{"compound": "Mn2N", "space_group": "P-31m", "method": "r2SCAN", "density [g/cm³]": 6.888, "mean distance to the nearest neighbour [Å]": 1.958, "lattice constant a [Å]": 4.866, "lattice constant c [Å]": 4.369, "mean distance from the Mn site to its 3 nearest neighbours [Å]": 1.960, "experimental value": "Mn2N (phase not stated): density 6.572 g/cm³ (X-ray density)"}
{"compound": "Ir₂NiCuAl₆", "space_group": "Amm2, #38", "method": "r2SCAN", "density [g/cm³]": 8.211, "mean distance to the nearest neighbour [Å]": 2.546, "lattice constant a [Å]": 4.407, "lattice constant b [Å]": 4.408, "lattice constant c [Å]": 13.92, "mean distance from the Ir site to its 14 nearest neighbours [Å]": 2.775}